Computed values

LaCu2Si2 (space group I4/mmm), r2SCAN structure / DFT (PBEsol) / mean Fermi velocity: 7.48 ×10⁵ m/s
dissociation of gaseous FeH(CO)⁺ into Fe(CO) and H⁺ / ωB97M-V//ωB97X-D3(BJ) (remark: not checked against measurements; a ground state's spin is unsure) / dissociation energy at 0 K: 9.08 eV
the reaction Si2H6* → 2 SiH3* on Si-terminated TaSi2(10-12) / RPBE//rev-vdW-DF2 (remark: an adsorbate has partly split; it probably has a faster way to split; no saddle, as the path falls straight to the products) / energy of the proposed path's top above the adsorbed reactant: 0.23 eV
amorphous HfO<sub>2</sub> with 6.7 OH/nm², reaction ZrCp(NMe2)3 → Zr(C5H5)(NMe2)2* + NMe2* (ZrCp(NMe2)3 = (cyclopentadienyl)tris(dimethylamido)zirconium), 1.19 nm² cell / rev-vdW-DF2//r2SCAN+rVV10 (remark: not checked against measurements; one patch of a glass that a learned potential made) / reaction energy (from the separated reactants to the adsorbed products): -0.15 eV
isolated system of one neutral helium atom and one neutral iodine atom, lowest electronic state found, relative to the separate atoms / scalar-relativistic r2SCAN (remark: not checked against measurements) / interaction energy (0.35 Å apart): 641.9 eV / interaction energy (0.4 Å apart): 461.9 eV / interaction energy (0.45 Å apart): 344.0 eV / interaction energy (0.5 Å apart): 262.7 eV / interaction energy (0.6 Å apart): 160.1 eV / interaction energy (0.7 Å apart): 99.69 eV
4H-SiC, silver atom occupying a silicon lattice site, on the hexagonal site of Si, net spin 2 μB at charge -1 and 1 μB at charge -2 / HISS (remark: the spin is unsure; from an extrapolated curve; such barriers missed their lab check, and real ones can be far lower) / classical capture barrier from the configuration-coordinate curves (electron capture at charge -1): 0.86 eV
amorphous InGaZnO4 (cooled at 270 K/ps), metal with the most spin at an O vacancy holding one H (charge 0; with one electron trapped on metals) / DFT (r2SCAN) (remark: not checked against measurements; a learned potential made the glass; this method's Ga and In couplings were 30 to 70% too small in two measured radicals; the isotropic part lacks core polarization; such forms are almost never the stable ones; some sites may ionize in a larger cell; some sites aren't minima in HSE06) / isotropic ¹¹⁵In hyperfine coupling (mean over 8 sites where that is In): 5183 MHz / isotropic ¹¹⁵In hyperfine coupling (lowest of 8 sites where that is In): 3117 MHz / isotropic ¹¹⁵In hyperfine coupling (highest of 8 sites where that is In): 7105 MHz / scatter (1σ) of the isotropic ¹¹⁵In hyperfine coupling (over 8 sites where that is In): 1288 MHz / isotropic ¹¹⁵In hyperfine coupling (mean over the 3 sites where it's bonded to 3 O): 5115 MHz / isotropic ¹¹⁵In hyperfine coupling (mean over the 3 sites where it's bonded to 4 O): 6259 MHz
the gas-phase reaction NH3 + SiCl(OSiH3)3 → HCl + Si(NH2)(OSiH3)3, second reactant: a molecular model of a chloride; surface modeled: silica / CCSD(T)//ωB97X-D3(BJ) (remark: not checked against measurements) / activation enthalpy at 298 K (from separated reactants, singlet path): 40.4 kJ/mol
amorphous In-Ga-Zn-O (In:Ga:Zn = 10:1:1), O atom (bonded to 2 In and 2 Zn; 3.10 Å from the defect) at interstitial H (charge +1; as a hydroxyl; nearest metals Zn at 2.4 Å, In at 2.6 Å, Ga at 2.6 Å, In at 2.7 Å and In at 2.8 Å) / DFT (r2SCAN) (remark: such values missed their lab check; a learned potential made the glass) / quadrupole coupling C_Q of ¹⁷O: 2.93 MHz / field-gradient asymmetry η: 0.39
nitrogen at the coincidence-lattice interface of rhodium (111) with the titanium-terminated (111) face of TiN, most stable site, one solute atom per 1.00 nm², matched at 16:13 surface cells, rotated by 13.9°, TiN strained by -0.4% and -0.4% / DFT (r2SCAN) (remark: an idealized interface, with no sites tried inside the TiN) / shortest N-Rh distance from the solute: 2.00 Å / shortest N-Ti distance from the solute: 2.11 Å / Bader charge of the N solute: -1.28 e / Voronoi volume of the N solute: 9.2 Å³
indium gallium oxide (amorphous, 1 In per 5 Ga), O atom (bonded to 1 In and 2 Ga; 2.83 Å from the defect) at an O vacancy holding one H (charge -1; as H on metal; the missing O was bonded to 3 Ga; nearest metals Ga at 1.6 Å, In at 1.8 Å, Ga at 2.1 Å, Ga at 3.1 Å and Ga at 3.4 Å) / HSE06 on r2SCAN geometries (remark: such values missed their lab check; a learned potential made the glass; metals trap two of the electrons, and in HSE06 such forms are almost never as stable as charge +1) / quadrupole coupling C_Q of ¹⁷O: -6.36 MHz
fcc Ir symmetric tilt Σ5 (310)/[001] GB with H solute, most stable interstitial site, one solute atom per 0.94 nm² / DFT (r2SCAN) (remark: this method missed its lab check) / segregation energy from an interstitial site in bulk Ir (negative if bound): -0.82 eV
dissociation of adsorbed Mo(CH<sub>3</sub>)Cl into adsorbed Mo(CH<sub>3</sub>) and Cl on Mo(110) / r2SCAN+rVV10//rev-vdW-DF2 (remark: the same calculation in rev-vdW-DF2 missed its lab check; an earlier saddle may be higher) / activation barrier from the adsorbed reactant: 0.38 eV
bare NiAl(110), F atom (bonded to 2 Al of the surface) of reacted WF6 (split into F5W (on Al and Ni) and F (on Al)), coverage 1.08 per nm² / RPBE ΔSCF on r2SCAN+rVV10 geometries (remark: its lab check passed, but had no case like this; other products may be lower) / core-level F 1s binding energy (from the Fermi level, calibrated to one measured line): 684.85 eV
amorphous Al2O3 with 7.2 OH per nm², reaction Mo(CO)6 → Mo(CO)5* + CO at a full inhibitor layer of acetylacetone (enol) (bound by Hacac + OH* → C5H7O2* + H2O; 3.6 per nm²), less one molecule per cell,, 1.11 nm² cell, gas at 10 Pa / transition-state theory on rev-vdW-DF2//r2SCAN+rVV10 (remark: not checked against measurements; one patch of a glass that a learned potential made; the slab has a lower form; with estimated vibrations) / log10 of the net rate per site in s⁻¹, ignoring competing reactions (150 °C): -17.2 / log10 of the net rate per site in s⁻¹, ignoring competing reactions (250 °C): -13.8 / log10 of the net rate per site in s⁻¹, ignoring competing reactions (350 °C): -11.5
amorphous Si<sub>3</sub>N<sub>4</sub> with 4.3 NH<sub>2</sub> and 4.3 NH per 100 Å² of surface, reaction [C5H7O2]* + Hf(OtBu)4 → OtBu* + [C5H7O2]Hf(OtBu)3 (Hf(OtBu)4 = tetrakis(tert-butoxo)hafnium) at a full inhibitor layer of acetylacetone (enol) (bound by Hacac + NH2* → C5H7O2* + NH3; 3.4 per nm²), 1.16 nm² cell, gas at 10 Pa / transition-state theory on optB88-vdW//r2SCAN+rVV10 (remark: not checked against measurements; from a constrained structure, not a true saddle; its edge-sharing tetrahedra may be unusually reactive; one patch of a glass that a learned potential made; the slab has a lower form; with estimated vibrations) / log10 of the reaction probability per collision (250 °C): -67.5
indium zinc oxide (amorphous, 2 In per 1 Zn), 11 O atoms (those within 4 Å of the defect) at an O vacancy (charge +2; the missing O was bonded to 3 In; nearest metals In at 2.1 Å, In at 2.6 Å, In at 3.4 Å, In at 3.5 Å and In at 3.5 Å) / DFT (r2SCAN) (remark: not checked against measurements; a learned potential made the glass; without the cell's charged background, about 0.2 eV higher per unit of positive charge) / mean initial-state O 1s binding-energy shift (relative to the same atoms without the defect): 0.15 eV
NH-precovered Rh(111) (6.0 NH per nm²) with adsorbed RhCl(CO)<sub>2</sub>, 1.01 nm² cell / optB88-vdW//rev-vdW-DF2 (remark: the same calculation in rev-vdW-DF2 missed its lab check on clean surfaces; the layer rearranges into a higher form than its reference, and a lower one may exist) / adsorption energy (negative if bound): -3.15 eV / change in adsorption energy from the clean surface (positive if weaker): 0.38 eV
perovskite BaTiO3 with 3 Hf for Ti in 8 formula units, one quasi-random cell, stress-free, space group Cm, pseudocubic axes a ≤ b ≤ c / DFT (PBEsol) (remark: the same calculation in PBEsol on the r2SCAN+rVV10 structure missed its lab check) / optical permittivity along a: 5.45 / optical permittivity along b: 5.31 / optical permittivity along c: 5.31
gas-phase abstraction Ru(EtCp)2 + CH3 → Ru(cyclo[C(CHCH3)CHCHCHCH])(EtCp) + CH4 / transition-state theory with Eckart tunneling on r2SCAN-D4//ωB97X-D3(BJ) (remark: not checked against measurements) / log10 of the rate constant in cm³ molecule⁻¹ s⁻¹ (100 °C, high-pressure limit): -16.3 / log10 of the rate constant in cm³ molecule⁻¹ s⁻¹ (200 °C, high-pressure limit): -15.7 / log10 of the rate constant in cm³ molecule⁻¹ s⁻¹ (300 °C, high-pressure limit): -15.2 / log10 of the rate constant in cm³ molecule⁻¹ s⁻¹ (400 °C, high-pressure limit): -14.8
gaseous InCl2(OtBu)⁺, doublet, cation of: (tert-butoxo)dichloroindium / ωB97X-D3(BJ) (remark: the ion is at best metastable) / Hirshfeld charge on the In atom: 0.79 e / Hirshfeld charge on each Cl atom: -0.12 e / Hirshfeld charge on the tert-butoxo ligand: 0.45 e / Hirshfeld spin population on the In atom: 0.01 / Hirshfeld spin population on each Cl atom: 0.01 / Hirshfeld spin population on the tert-butoxo ligand: 0.98
gaseous Ta(NEt2)2, name: bis(diethylamido)tantalum / B2GP-PLYP-D3(BJ)//ωB97X-D3(BJ) (remark: not checked against measurements; a ground state's spin is unsure; spin-contaminated) / adiabatic electron affinity: -0.11 eV / anion vertical detachment energy: 0.13 eV
SiI<sub>2</sub> on the Co/Si-terminated (100) surface of CoSi at an initial O coverage of 7.7 atoms nm⁻², 1.17 nm² cell / optB88-vdW//rev-vdW-DF2 (remark: the same calculation in rev-vdW-DF2 missed its lab check on clean surfaces; the surface itself rearranges; the layer rearranges into a higher form than its reference, and a lower one may exist; an adsorbed state may be short-lived; the layer has a lower arrangement that the search missed) / change in adsorption energy from the clean surface (positive if weaker): 0.30 eV
the aqueous equilibrium [MnO3(OH)]⁻ ⇌ [MnO4]²⁻ + H⁺ / PBE0-D3(BJ)/SMD//B3LYP-D4 with 12 explicit outer waters (remark: the same calculation in ωB97M-V/SMD missed its lab check; the method's mean absolute error on like measurements is 2.2 log units; a relaxation didn't converge) / pKa at 25 °C: 5.8
InP (F-43m) with Be on 3.7% of the In sites (7.3×10²⁰ cm⁻³), periodic array of neutral dopants, at the undoped r2SCAN+rVV10 lattice / DFT (r2SCAN) (remark: not checked against measurements) / mean linear lattice strain if the cell were freed: -0.578 % / linear lattice strain per dopant density: -7.96 Å³ / computed change in the band gap from the dopants' lattice strain alone: 0.101 eV
clean Cu(111) surface, reaction MoCp2H2 → MoH(C5H5)2* + H* (MoCp2H2 = bis(cyclopentadienyl)dihydridomolybdenum), 0.88 nm² cell / r2SCAN+rVV10 (remark: not checked against measurements) / reaction energy (from the separated reactants to the adsorbed products): -1.11 eV
monoclinic (P21/c) HfO2 with Sr on 6.25% of the cation sites and compensating vacancies on 3.12% of the O sites, clamped to the polar phase's (001) plane at 0% biaxial strain, in its own lowest orientation, one quasi-random Hf30Sr2O62 cell / DFT (r2SCAN) (remark: not checked against measurements) / mean static permittivity (at fixed strain): 18.3 / static permittivity normal to the film (at fixed strain, with its long axis along the film's normal and its twofold axis in the film's plane): 16.0 / mean optical permittivity: 4.46 / lowest principal static permittivity (at fixed strain): 15.5 / middle principal static permittivity (at fixed strain): 18.7 / highest principal static permittivity (at fixed strain): 20.6
F on N's site in a stack of monoclinic ZrO<sub>2</sub>(010) between TiN(001) electrodes with 5.5 more O per nm², in the electrode's outer plane at interface 1, at a site bonded to 5 Ti, 9.2×10¹³ per cm² / hybrid DFT (HSE06) (remark: one site in one model) / Bader charge of the F atom: -0.87 e
lithium niobium oxide LiNbO<sub>3</sub> (space group R3c), LiNbO3-type structure, in shear on (11-20) along [1-100], other stresses relaxed / DFT (r2SCAN) / strain normal to the plane (at 17.5% shear strain): 2.8 % / strain normal to the plane (at 19.2% shear strain): 3.4 % / strain normal to the plane (at 21% shear strain): 4.1 %
aqueous cleavage of the Ge-O bond of Ge(GeH3)3-OGeH3 (a cluster model of germanium's native oxide) by OH⁻, 3 further explicit waters, etchant at 1 mol/L, associative path / ωB97M-V/SMD//B3LYP-D4 (remark: this method missed its lab check) / Gibbs energy of the reactant complex relative to the separated reactants (25 °C): 27.8 kJ/mol / Gibbs energy of the first transition state relative to the separated reactants (Ge-O forms and H transfer, 25 °C): 34.4 kJ/mol / Gibbs energy of the intermediate relative to the separated reactants (adduct, 25 °C): 31.7 kJ/mol / Gibbs energy of the product complex relative to the separated reactants (25 °C): 19.4 kJ/mol
reaction 31 Mo(s) + Mo((CH3)3CN)2(N(CH3)2)2(g) → 12 Mo2C(s) + 4 Mo2N(s) + 15 H2(g) / optB88-vdW//rev-vdW-DF2 (remark: this method missed its lab check, putting depositions too far uphill) / electronic reaction energy: -5.37 eV / reaction free energy with each gas at 1 bar (200 °C): -16.71 eV / reaction free energy with each gas at 1 bar (300 °C): -18.32 eV / reaction free energy with each gas at 1 bar (400 °C): -19.98 eV
SiO2 on Si(001), Si dangling bond (backed by three Si, a model of the Pb1 centre) near the interface, 0.6 Å into the Si from interface 2, total charge 0, reaction: Si-H + HF → Si-F + H2 / RPBE + transition-state theory with a kT/h prefactor (remark: one path at one site in one model; the products have a lower arrangement; not checked against measurements) / log10 of the zero-point-corrected reverse rate per second (at 125 °C): -9.4 / log10 of the zero-point-corrected reverse rate per second (at 400 °C): 0.0